Task: estimate the r2SCAN result for TiTaFeRu (space group F-43m).
Answer: interband contribution to ε2 at 0.5 eV 70, interband contribution to ε2 at 0.75 eV 50, interband contribution to ε2 at 1 eV 34, interband contribution to ε2 at 1.25 eV 25, interband contribution to ε2 at 1.5 eV 27 and interband contribution to ε2 at 2 eV 31

Task: estimate the r2SCAN+U result for KNiFeF₆ (space group P312).
Answer: ΔHf -2.65 eV per atom

Q: What does r2SCAN give for TiFeCo₂ (space group P4/mmm)?
A: The mean net atomic charge of Ti from Bader analysis is 1.34 e, the mean net atomic charge of Fe from Bader analysis is 0.22 e and the mean net atomic charge of Co from Bader analysis is -0.78 e.

Task: estimate the r2SCAN+rVV10 shifted to the HSE06 gap result for C₆H₁₆Br₆N₄O₄Re (space group P-1).
Answer: n(0) 1.88, ε∞ 3.55, refractive index at 589 nm 1.96, long-wavelength Δn 0.237, birefringence value (Δn) at λ = 589 nm 0.290 and V-number 15

Task: estimate the r2SCAN result for Mg₃Pt₁₂Bi (space group P4/mmm).
Answer: interband contribution to ε2 at 3 eV 18 and interband contribution to ε2 at 5 eV 6.0

Task: estimate the r2SCAN+U result for Mg₁₄ZnMnO₁₆ (space group Pmmm).
Answer: largest spin magnetic moment in an atom-centered sphere 4.14 Bohr magnetons

Q: What does r2SCAN+U give for ferric arsenate (space group Imma)?
A: The single-crystal elastic constant C44 is 42.8 GPa, the single-crystal elastic constant C55 is 41.5 GPa and the single-crystal elastic constant C66 is 47.1 GPa.

Task: estimate the r2SCAN result for Y₂ZnGa₂ (space group C2/m).
Answer: plasma frequency 2.79 eV, root-mean-square Fermi velocity 4.06 ×10⁵ m/s, electrical resistivity times electron MFP 27.5 ×10⁻¹⁶ Ω m², minimum plasma frequency 2.55 eV, maximum plasma frequency 3.03 eV and ρλ product along the best axis 22.8 ×10⁻¹⁶ Ω m²

Task: estimate the r2SCAN result for CdAsO₂F (space group P2₁/m).
Answer: mean net atomic charge of Cd from Bader analysis 1.42 e, mean net atomic charge of As from Bader analysis 1.80 e, mean net atomic charge of O from Bader analysis -1.22 e and mean net atomic charge of F from Bader analysis -0.78 e

Task: estimate the r2SCAN+rVV10 result for BaHgI₄ (space group I4₁/amd).
Answer: V/N 49.3 A^3/atom

Task: estimate the r2SCAN+rVV10 result for TlEuPS₄ (space group Pnma).
Answer: single-crystal elastic constant C44 14.9 GPa, single-crystal elastic constant C55 24.3 GPa and single-crystal elastic constant C66 6.9 GPa

Q: What does r2SCAN give for VMo (space group Cmmm)?
A: The interband contribution to ε2 at 3 eV is 23 and the interband contribution to ε2 at 5 eV is 14.